Calculated properties

Within DFT (PBE), a (111) film of YIn3 (about 11 Å thick, with Pb for the outermost In) is found to have a mean nearest-neighbour distance of 3.229 Å, a vertical distance between the top and bottom atoms of 8.516 Å and a minimum distance d_min from a substitution site to any atom in the rest of the slab of 3.313 Å. The (010) surface of FeCoNi [Imm2] (3.5 Å film) was studied in DFT (PBEsol), where its mean nearest-neighbour distance equals 2.381 Å, its vertical distance between the film's topmost and bottommost nuclei equals 1.658 Å and its smallest interatomic separation equals 2.377 Å. A (11-20) slab of AlB2P2As [P3m1] (8.7 Å thick layer) was studied in DFT (PBE), where its mean nearest-neighbour distance equals 2.035 Å, its vertical distance between the film's topmost and bottommost nuclei equals 8.065 Å and its smallest interatomic separation equals 1.930 Å. A (100) slab of MgCuO2 [Pmn21] (6.6 Å thick layer) was studied in DFT (PBEsol), where its mean nearest-neighbour distance equals 1.837 Å, its vertical distance between the film's topmost and bottommost nuclei equals 6.064 Å and its smallest interatomic separation equals 1.792 Å. A (11-20) slab of Ga2AlSb3 [P3m1] (4.4 Å thick layer) was studied in DFT (PBE), where its mean nearest-neighbour distance equals 2.645 Å, its vertical distance between the film's topmost and bottommost nuclei equals 2.799 Å and its smallest interatomic separation equals 2.642 Å. A (010) slab of Ta3CN2 [Imm2] (13.5 Å thick layer) was studied in DFT (PBEsol), where its mean nearest-neighbour distance equals 2.054 Å, its vertical distance between the film's topmost and bottommost nuclei equals 12.69 Å and its smallest interatomic separation equals 1.963 Å. Within DFT (PBE), the (10-10) surface of ZrTi2N3 [P-3m1] (10.7 Å film) is found to have a mean nearest-neighbour distance of 2.059 Å, a vertical distance between the film's topmost and bottommost nuclei of 9.504 Å and a smallest interatomic separation of 1.944 Å. A (010) slab of CrVP2 [Imm2] (9.4 Å thick layer) was studied in DFT (PBE) (remark: doubtful), where its mean nearest-neighbour distance equals 2.317 Å, its vertical distance between the film's topmost and bottommost nuclei equals 8.076 Å and its smallest interatomic separation equals 2.246 Å.